Calculated properties

Compound & Space group & Case & Theory & Result \\
\hline
Hf2TiTe6 & R-3 & sheet, 1 layer & rVV10 & cleaving energy 0.44 J/m2 \\
NbW8(100) & I4/mmm, no. 139 & t_film = 14.3 Å & PBEsol & vacuum work function 4.43 eV \\
Ta5MoN6 & P-6, no. 174 & neutral Ta vacancy (V_Ta) (site 1 of 4), 36-atom supercell & HISS & density of states within about 0.4 eV of the Fermi energy 0.150 states/eV per atom \\
Zr6C2N3O & C2/m & - & PBEsol & atomic volume 12.1 Å3/atom \\
W3MoGe2Si6 & Pm, no. 6 & neutral Si vacancy (V_Si) (next to 4 Ge, 1 Mo, 1 Si and 4 W), 24-atom supercell & PBEsol & density of states within about 0.4 eV of the Fermi energy 0.377 states/eV per atom \\
Ru4Co5 & I4/mmm & - & LDA & net magnetization 0.00 μB/atom \\
K2HfH6(10-10) & P-62m, no. 189 & t_film = 21.7 Å & WC & electron affinity χ 0.72 eV \\
Ti4As3 & I-43d, no. 220 & neutral native Ti interstitial (Ti_i), 28-atom supercell & HISS & density of states within about 0.4 eV of the Fermi energy 0.446 states/eV per atom \\
La2Pt3PdSn2(11-20) & P3m1, no. 156 & t_film = 4.6 Å & HSE06 & vacuum work function 3.18 eV \\
K2In2IBr5 & P1, no. 1 & - & r²SCAN+D3(BJ) & mixing enthalpy with respect to R3 KInI3 and R3 KInBr3 3.970 meV atom⁻¹ \\
stannite Cu2HgSnTe4 & - & I atom occupying a Te lattice site (I_Te), 1 of 16 replaced & HSE06 & calculated energy gap between occupied and unoccupied states 0.000 eV \\
Sr3PdP4 & Immm, no. 71 & Ca atom occupying a Sr lattice site (Ca_Sr) (8-fold site), 1 of 12 replaced & r²SCAN+SOC & energy of substitution 0.21 eV \\
YCo2Zn(11-20) & R3m, no. 160 & t_film = 6.0 Å & r2SCAN & vacuum work function 3.97 eV \\
Y8As3Te4S & R-3m, no. 166 & neutral S on the Te site (S_Te) (site 1 of 2), 32-atom supercell & r²SCAN+SOC & density of states within about 0.4 eV of the Fermi energy 0.372 states/eV per atom \\
RbNaCuAs & P21/m, no. 11 & - & HSE06 & average electron effective mass 0.25 mₑ \\
hexagonal Pd2Ge & - & - & PBEsol & formation energy -0.58 eV per atom \\